Crystal, Case, Method, Remark, Result
N2H4 adsorbed on Ir(111) precovered with 7.8 Cl per nm², 1.03 nm² cell, rev-vdW-DF2, "the layer rearranges into a higher form than its reference, and a lower one may exist; the search may have missed a lower arrangement of the layer", minimum bond length from adsorbed-species nitrogen to surface iridium 2.12 Å; length of the longest N-H bond within the adsorbed species 1.04 Å; N–N bond length in the adsorbate 1.47 Å
pyridine/clean IrO2(110), "coverage 0.83 per nm², intact", vdW-DF2, the thin slab distorts, "min. d(N–Ir), adsorbate N to surface Ir 2.14 Å"